DFT results

clean Co(0001) surface, Cl atom (in Cl3MoO; bonded to Mo, and to Co of the surface; one of 2 alike) of the adsorbed product of the step MoOCl4 → MoOCl3* + Cl*, coverage = 1.19/nm2 by RPBE ΔSCF on r²SCAN+rVV10 geometries (remark: not checked against measurements; the product may have lower forms) → Cl 2p3/2 core-level shift (CLS) from Cl bound to Mo in gas-phase MoOCl4 after conversion to the vacuum scale by adding the adsorbate-free surface's work function -2.37 eV
gas-phase silyl group transfer between Ga(CH3)3 and Si2H6 producing Ga(SiH3)(CH3)2 and SiH3CH3 by ωB97X-D3(BJ) → molar activation entropy from infinitely separated reactants along the singlet reaction path at 1 bar and 298 K -180.5 J/(mol K), zero-point energy correction to the activation enthalpy from separated reactants (singlet pathway) 13.9 kJ/mol
gas-phase dissociation n-C3F7OCH3⁻ (in loosely held pieces) → CH3OCFCF2CF3 + F⁻, parent molecule: heptafluoropropyl methyl ether by ωB97M-V//ωB97X-D3(BJ) (remark: not checked against measurements) → 0 K dissociation energy 2.57 eV
Zr2Rh (I4/mcm, no. 140), r2SCAN-relaxed structure by PBEsol (remark: the lattice has imaginary phonons at 295 K in one or more functionals) → ⟨vF⟩ 2.75 ×10⁵ m/s
bare Cu(111), reaction C4H10O3P* → C4H10O2P* + O* at a full inhibitor layer of butylphosphonic acid (bound by BuPO3H2 → PC4H10O3* + ½ H2; 5.4 per nm²), 1.48 nm² cell by transition-state theory on r²SCAN+rVV10 (remark: this method missed its lab check on layers' densities and losses; other bonds change too; the products may lie far above their lowest places) → log10 of the reverse rate constant in s⁻¹ at 250 °C 10.6
clean W(110) surface, one impact of a neutral 25 eV Cl atom, θ = 0° from the surface normal, impact parameter b = 0.87 Å (W, top layer) and 0.84 Å (W, depth 2.1 Å), T_slab = 0 K, depth = 0 at the topmost host atom, negative above by r²SCAN molecular dynamics (remark: one trajectory, not a mean) → kinetic energy (KE) of the bombarding particle after 31.5 fs 14.73 eV, kinetic energy (KE) of the bombarding particle after 38.7 fs 14.61 eV, kinetic energy (KE) of the bombarding particle after 45.4 fs 17.94 eV, kinetic energy (KE) of the bombarding particle after 51.7 fs 17.94 eV, kinetic energy (KE) of the bombarding particle after 58.2 fs 17.04 eV, kinetic energy (KE) of the bombarding particle after 64.8 fs 16.29 eV
alpha-quartz SiO2, point defect Au(Si), charge +1, spin 1, about C1 symmetry, nucleus: O with 2 Si at 1.60 to 1.63 Å, 4.17 Å from the atom with the most spin by HSE06 → p-projected spin magnetization within the atom's PAW sphere 0.044 electrons
wurtzite AlN doped with 16.7% Gd on the cation sites, (0001) epitaxial film, 0% biaxial strain, alloy modeled by one Al40Gd8N48 SQS, polarization reversal of 48 formula units along the lowest path found without constraints by HSE06 on r²SCAN+rVV10 geometries (remark: 4f levels left out) → calculated band-gap energy (at the transition state) 4.03 eV
SiH2F(ads) → SiHF(ads) + H(ads) on the Mo(110) surface by harmonic transition-state theory on r²SCAN+rVV10//rev-vdW-DF2 (remark: the same calculation in rev-vdW-DF2 missed its lab check on barriers) → log10 kf(200 °C) in s⁻¹ 11.3, log10 kf(300 °C) in s⁻¹ 11.5, log10 kf(400 °C) in s⁻¹ 11.7, log10 of the reverse rate constant in s⁻¹ at 300 °C, per site at unit coverages 8.2
gaseous C2H5Br, name: bromoethane by B2GP-PLYP-D3(BJ)//ωB97X-D3(BJ) (remark: not checked against measurements) → adiabatic EA with the anion optimized to a complex of weakly interacting fragments 0.52 eV, VDE of the anion (dissociated into weakly bound fragments) 3.40 eV
C (Fd-3m), N on C's site next to interstitial C, in its lowest form at each charge by DD-r²SCAN → relaxation volume at charge -1, Fermi level at the top of the valence band 10.0 Å^3, V_rel (q = -1, EF = CBM) 9.1 Å^3, lower bound over defect orientations of the formation energy change per unit tensile biaxial strain in the (001) plane, charge -1, Fermi level at VBM -749 meV/%, maximum dE_f/dε over defect orientations for biaxial tensile strain in the (001) plane, q = -1, EF at the VBM -72 meV/%, strain derivative of the defect formation energy for uniaxial stress along [110] (tensile strain positive), charge state -1, EF at the VBM, minimum over defect orientations -371 meV/%, max. dE_f/dε over orientations (uniaxial stress ∥ [110], tensile ε > 0, q = -1, EF = E_VBM) -12 meV/%
O + Nb system (two neutral atoms in free space), unrestricted formalism, lowest electronic state obtained by scalar-relativistic r²SCAN → N↑ − N↓ at 0.15 Å separation 1, N↑ − N↓ at 0.2 Å separation 1, N↑ − N↓ at 0.25 Å separation 1, N↑ − N↓ at 0.3 Å separation 1, N↑ − N↓ at 0.35 Å separation 1, N↑ − N↓ at 0.4 Å separation 1